We ran Stillinger-Weber (force field) on Cd2HgZnS4 [P-4m2] (remark: without LO-TO splitting) and found that its highest phonon wavenumber at q = 0 (without LO–TO splitting) is 439 cm⁻¹.
When cubic dititanium carbide is calculated with r2SCAN meta-GGA (remark: without LO-TO splitting), the highest phonon wavenumber at q = 0 (without LO–TO splitting) is 722 cm⁻¹.
We ran HSE06 hybrid DFT on Mg3Ga [Pm-3m] and found that its density of electronic states g(E) within roughly 0.2 eV on either side of the Fermi level is 0.316 states/eV per atom and its mean Fermi velocity ⟨v_F⟩ is 12.03 10⁵ m/s.
We ran HISS on Fe3Si [Fm-3m] (-2.4% uniaxial strain along [001], other dimensions held) (remark: doubtful) and found that its frequency of the lowest Γ-point optical mode (negative values denote imaginary frequencies) is 194.1 cm⁻¹.
We ran r2SCAN meta-GGA on Fe5Ni3 [R32] and found that its E_f is 0.0 eV atom⁻¹.
When BeZn4SSe4 [R3m] is calculated with PET-OMat-S (machine-learned potential) (remark: without LO-TO splitting), the highest phonon wavenumber at q = 0 (without LO–TO splitting) is 515 cm⁻¹.
We ran r2SCAN meta-GGA on Mg2CdZnSe4 [P-4m2] and found that its frequency of the lowest Γ-point optical mode (negative values denote imaginary frequencies) is 43.67 cm⁻¹, its average ε_∞ is 5.210, its directionally averaged long-wavelength refractive index is 2.283 and its optical birefringence (extraordinary minus ordinary) is -0.019.
We ran PET-OMat-S+D3(BJ) (machine-learned potential) on Zr2PbGeS6Se2 [Cm] and found that its volume is 23 A^3/atom.
When V2Os [P-3m1] is calculated with PET-OMat-S (machine-learned potential), the elastic stiffness c44 is 131.4 GPa, the Poisson's ratio (Hill) is 0.298, the longitudinal sound velocity v_l (polycrystalline) is 5.892 km s⁻¹, the polycrystalline shear wave velocity is 3.158 km s⁻¹ and the Debye temperature from elastic wave velocities is 440.0 K.
When Ba3OSe2 [P-3m1] is calculated with r2SCAN meta-GGA, the volume is 31 A^3/atom.
When CsNaS [P42/mmc] is calculated with DFT (PBEsol), the E_f is -0.9 eV atom⁻¹.
We ran PET-OMat-S (machine-learned potential) on YScPdPt [Amm2] and found that its B_0 is 99 GPa.